{"formula": "Al2AsB2P3", "sg": "Pm", "xc": "DFT-r2SCAN", "remark": "without LO-TO splitting", "highest zone-center phonon frequency [cm⁻¹]": 691}
{"formula": "Ba2CuO3", "sg": "Immm", "case": "-1% uniaxial strain along [001]", "xc": "DFT-PBEsol", "remark": "without LO-TO splitting", "highest zone-center phonon frequency [cm⁻¹]": 489}
{"formula": "tantalum(V) oxide", "sg": "Pmmn", "case": "-1.5% uniaxial strain along [010]", "xc": "DFT-r2SCAN", "calculated band gap [eV]": 2.92, "measured": "unstrained Ta2O5 (phase not stated): band gap = 3.9 eV"}
{"formula": "ordered Cd0.4Zn0.6O", "sg": "R3m", "xc": "DFT-HSE06", "calculated smallest direct gap [eV]": 1.485, "measured": "Cd0.4Zn0.6O (alloy, wurtzite, P63mc): optical gap = 2.95 eV (direct, electrodeposited polycrystalline film, optical transmission)"}
{"formula": "C4N2Ta3Ti3", "sg": "P4mm", "xc": "DFT-PBEsol", "density of states within about 0.4 eV of the Fermi level [states/eV per atom]": 0.347, "shear modulus (Hill average) [GPa]": 209.3, "Young's modulus (Hill average) [GPa]": 513.8, "elastic constant C11 [GPa]": 582.9, "elastic constant C12 [GPa]": 237.3, "elastic constant C13 [GPa]": 123.4}
{"formula": "Ca2O3Zn", "sg": "Cmc2_1", "xc": "PET-OMat-S (machine-learned potential)", "lowest optical phonon at the zone centre (negative if imaginary) [cm⁻¹]": 127.4, "mean lattice thermal conductivity at 300 K [W/(m K)]": 9.853, "mean lattice thermal conductivity at 300 K with a single isotope of each element [W/(m K)]": 10.01}
{"formula": "As2BaCu", "sg": "R-3m", "case": "on the lattice of BaRhAs2", "xc": "DFT-r2SCAN", "density of states within about 0.2 eV of the Fermi level [states/eV per atom]": 0.544, "mean Fermi velocity [10⁵ m/s]": 5.381, "Drude plasma energy (mean over directions) [eV]": 4.833, "Drude plasma energy (in the basal plane) [eV]": 5.466, "Drude plasma energy (along c) [eV]": 3.209, "resistivity times mean free path, ρλ (mean over directions) [10⁻¹⁶ Ω m²]": 13.63}
{"formula": "AsP5Sn6", "sg": "Cm", "xc": "DFT-HSE06", "calculated band gap [eV]": 0.76}
{"formula": "Mo2S8TaW", "sg": "P3m1", "case": "+1% biaxial strain in the (0001) plane", "xc": "rVV10", "volume [Å³ per atom]": 19.2}
{"formula": "Ag2Al2La", "sg": "I4/mmm", "xc": "DFT-r2SCAN", "formation energy [eV per atom]": -0.38}
{"formula": "AlMg4", "sg": "Immm", "xc": "EAM (force field)", "lowest optical phonon at the zone centre (negative if imaginary) [cm⁻¹]": 83.00}
{"formula": "AsGa2In2N3", "sg": "Pmm2", "case": "+3.6% biaxial strain in the (010) plane, other dimensions held", "xc": "DFT-r2SCAN", "density of states within about 0.2 eV of the Fermi level [states/eV per atom]": 0.100, "energy relative to the unstrained cell [meV/atom]": 33.99, "mean in-plane stress, positive in tension [GPa]": 8.801}
{"formula": "Cu5Ge", "sg": "Cmmm", "xc": "DFT-r2SCAN", "density of states within about 0.2 eV of the Fermi level [states/eV per atom]": 0.297}
{"formula": "Hf2SSe5V", "sg": "P3m1", "xc": "EV93", "density of states within about 0.2 eV of the Fermi level [states/eV per atom]": 0.249, "spin polarisation near the Fermi level [%]": 77.87, "largest spin moment on one atom [μB]": 1.353}
{"formula": "Co2NiAl3", "sg": "C2/m", "case": "-4.5% biaxial strain in the (001) plane, other dimensions held", "xc": "DFT-PBEsol", "lowest optical phonon at the zone centre (negative if imaginary) [cm⁻¹]": 198.4}
{"formula": "CdPb3S4", "sg": "Pm-3m", "xc": "DFT-HSE06", "remark": "doubtful: the cell and its end members may not have kept one structure", "energy of mixing from PbS and CdS in the Fm-3m structure [meV/atom]": 57.99}